Calculations on the gas-phase reaction AsH2(OMe) → AsH2 + OMe with a collision-limit estimate on PBE0-D3(BJ) (remark: not checked against measurements) yield a log10 of an upper bound on the high-pressure rate constant in s⁻¹ (200 °C) of -10.4, a log10 of an upper bound on the high-pressure rate constant in s⁻¹ (300 °C) of -5.4 and a log10 of an upper bound on the high-pressure rate constant in s⁻¹ (400 °C) of -1.9.
With harmonic transition-state theory on optB88-vdW//rev-vdW-DF2, we obtain for the dissociation step AlH2(N(CH3)3)(ad) → AlH2(ad) + N(CH3)3(ad) on the Rh(111) slab (remark: the same calculation in rev-vdW-DF2 missed its lab check on barriers; a bond is so stretched that an adsorbate may be little more than its pieces) a log10 of the backward rate constant in s⁻¹ (300 °C, per site at unit coverages) of 6.9.
Calculations on a free-standing rutile (P42/mnm) SnO2(001) slab with 5 cation layers (nothing adsorbed on either face) with r2SCAN+rVV10 (remark: not checked against measurements) yield an effective coordination number in cation layer 1 (counted from the surface, mean of both faces) of 4.0, an effective coordination number in cation layer 2 (counted from the surface, mean of both faces) of 5.9 and an effective coordination number in cation layer 3 (counted from the surface, mean of both faces) of 6.0.
With RPBE//rev-vdW-DF2, we obtain for the dissociation of adsorbed CoF2 into adsorbed CoF and F on the Co/Si-terminated CoSi(100) surface (remark: this method puts whole depositions too far uphill) a reaction energy (each species adsorbed separately) of -0.57 eV.